We ran transition-state theory on ωB97M-V//r2SCAN+rVV10 on HfCl4 adsorbed on a full inhibitor layer of butyltrihydroxysilane (bound by Si(nBu)(OH)3 + H* → SiC4H11O2* + H2O; 2.8 per nm²), less one molecule per cell, on amorphous SiO2 with 4.1 OH/nm² (10 Pa gas pressure, 1.45 nm² cell) (remark: not checked against measurements; one patch of a glass that a learned potential made; the slab has a lower form; with estimated vibrations) and found that its log₁₀ of the equilibrium fractional surface coverage of the undissociated molecule at 250 °C, reactions excluded is 0.0.

We ran transition-state theory on rev-vdW-DF2//r2SCAN+rVV10 on HfI4 adsorbed on a full inhibitor layer of (dimethylamino)trimethylsilane (bound by SiMe3(NMe2) → SiC5H14N* + ½ H2; 1.9 per nm²), less one molecule per cell, on bare Ru(0001) (1.57 nm² cell, gas at 10 Pa) (remark: not checked against measurements; with estimated vibrations) and found that its log₁₀ of the equilibrium fractional surface coverage of the undissociated molecule at 250 °C, reactions excluded is 0.0.